Calculated properties

compound, symmetry, system, theory, remark, result
monoclinic hafnia, -, "complex formed by lithium at an interstitial site and a silicon substitutional on hafnium (Liᵢ–Si_Hf), charge -1, atom: O with 1 Si at 1.71 Å and 2 Hf at 2.06 to 2.12 Å, 1.7 Å from the defect", DFT-r2SCAN, -, ground-state partial charge on oxygen from Bader analysis -1.47 e; change in O Bader charge relative to the perfect crystal -0.18 e
Si-terminated bare CoSi₂(111) surface (outermost trilayer Si-Co-Si), -, "O atom (in O3Ru; bonded to Ru, and to Si of the surface; O-Ru 2.10 Å, O-surface Si 1.58 Å) of reacted RuO4 (split into O3Ru (on Co and Si) and O (on Co and Si)), θ = 0.91 nm⁻²", r2SCAN on r2SCAN+rVV10 geometries, other products may be lower, "Bader effective charge of oxygen in the ground state -1.34 e; final-state partial charge on O from Bader analysis, including the charge of the core hole -0.85 e; increase in the adsorbate's Bader electron population with the core hole (an overestimate of the charge transfer) 0.70"
α-cristobalite SiO2(101) with 4.9 single silanols per nm², -, "surface O atom (bonded to H and Si, and to Mn of the adsorbate; level with the adsorbate-free surface's top heavy atom) beside the adsorbed product of the step O-Mn(EtCp)* + HCOOH → O-Mn(O2CH)* + EtCpH (earlier: Mn(EtCp)2 binds at O-H and loses EtCp as EtCpH), coverage 0.61 per nm²", r2SCAN on r2SCAN+rVV10 geometries, the product may have lower forms, "Bader effective charge of oxygen in the ground state -1.46 e; final-state partial charge on O from Bader analysis, including the charge of the core hole -0.86 e"
alpha-Al2O3, R-3c, "La on Al's site next to Mg on Al's site, charge -1, atom: O with 2 Al at 1.78 to 1.89 Å, 1 Mg at 2.00 Å and 1 La at 2.12 Å, 2.0 Å from the defect", DFT-r2SCAN, -, ground-state partial charge on oxygen from Bader analysis -1.54 e; change in O Bader charge relative to the perfect crystal 0.13 e
"hydroxylated hexagonal La2O3(0001), with 10.0 OH per nm²", -, "surface O atom (bonded to H and 2 La, and to C of the adsorbate; 0.3 Å above the adsorbate-free surface's top heavy atom) beside intact adsorbed acetic acid, coverage 0.83 per nm²", r2SCAN on r2SCAN+rVV10 geometries, "one of several forms of this termination; the surface is metastable, as it has a lower form; at best metastable, as a reacted form is lower; a bond of the surface opens", Bader effective charge of oxygen in the ground state -1.18 e
monoclinic zirconium dioxide, "P2₁/c, no. 14", "complex formed by a lanthanum substitutional on zirconium and a chlorine substitutional on oxygen (LaZr–ClO), q = 0, 3-fold coordinated O site, host O–Zr bond lengths 2.05–2.16 Å", DFT-r2SCAN, -, net Bader charge of one oxygen atom located 3.6 Å from the centre of the defect -1.31 e; net Bader charge of one oxygen atom located 3.8 Å from the centre of the defect -1.35 e; net Bader charge of one oxygen atom located 3.9 Å from the centre of the defect -1.30 e; net Bader charge of one zirconium atom located 4.2 Å from the centre of the defect 2.65 e; net Bader charge of one oxygen atom located 4.6 Å from the centre of the defect -1.35 e; net Bader charge of one oxygen atom located 4.9 Å from the centre of the defect -1.34 e
α-quartz germania, -, "complex formed by hydrogen at an interstitial site and an aluminum substitutional on germanium (Hᵢ–Al_Ge), defect charge of 0", DFT-r2SCAN, -, net Bader charge of one oxygen atom located 0.9 Å from the centre of the defect -1.38 e; net Bader charge of one oxygen atom located 1.9 Å from the centre of the defect -1.41 e; net Bader charge of one oxygen atom located 2.4 Å from the centre of the defect -1.42 e; net Bader charge of one oxygen atom located 2.6 Å from the centre of the defect -1.41 e; net Bader charge of one germanium atom located 2.6 Å from the centre of the defect 2.51 e; net Bader charge of one oxygen atom located 3.0 Å from the centre of the defect -1.27 e
"In₂O₃(111) (bixbyite, hydroxylated, bridging OH: 3.4 nm⁻²)", -, "O atom (in C4H13N2OSn; bonded to H and Sn) of the adsorbed product of the step O-Sn(NMe2)3* + H2O → O-Sn(NMe2)2(OH)* + HNMe2 (earlier: Sn(NMe2)4 binds at O-H and loses NMe2 as HNMe2), θ = 0.56 nm⁻²", r2SCAN on r2SCAN+rVV10 geometries, the product may have lower forms, "Bader effective charge of oxygen in the ground state -1.25 e; final-state partial charge on O from Bader analysis, including the charge of the core hole -0.77 e; increase in the adsorbate's Bader electron population with the core hole (an overestimate of the charge transfer) 0.22"
"amorphous Si2N2O with 1.7 NH2, 3.4 OH and 3.4 NH per nm²", -, "O atom (in C2HF3O2; bonded to H and C; accepting an H bond from O) of reacted CF3COOH (inserted into a surface Si-N bond), coverage 0.85 per nm²", r2SCAN on r2SCAN+rVV10 geometries, "one small patch, and a learned potential made the glass; the surface is metastable, as it has a lower form; other products may be lower", "Bader effective charge of oxygen in the ground state -1.17 e; final-state partial charge on O from Bader analysis, including the charge of the core hole -0.74 e; increase in the adsorbate's Bader electron population with the core hole (an overestimate of the charge transfer) 0.27"
"hydroxylated wurtzite ZnO(0001), with 5.6 bridging OH per nm²", -, "surface O atom (bonded to H and 2 Zn; 0.3 Å above the adsorbate-free surface's top heavy atom) beside intact adsorbed PH3, coverage 0.92 per nm²", r2SCAN on r2SCAN+rVV10 geometries, the slab has an unscreened polarization field; a bond of the surface opens, "Bader effective charge of oxygen in the ground state -1.26 e; final-state partial charge on O from Bader analysis, including the charge of the core hole -0.82 e"
HZO, "Pc, no. 7", "complex formed by a tantalum substitutional on hafnium and a nitrogen substitutional on oxygen (TaHf–NO), polar orthorhombic phase, alternating Hf/Zr (001) layers, charge state 0, O site coordinated by 2 Hf (2.13–2.25 Å) and 2 Zr (2.13–2.26 Å)", DFT-r2SCAN, -, net Bader charge of one oxygen atom located 3.1 Å from the centre of the defect -1.32 e; net Bader charge of one oxygen atom located 3.2 Å from the centre of the defect -1.32 e; net Bader charge of one oxygen atom located 3.3 Å from the centre of the defect -1.34 e; net Bader charge of one oxygen atom located 3.4 Å from the centre of the defect -1.34 e; net Bader charge of one oxygen atom located 3.6 Å from the centre of the defect -1.32 e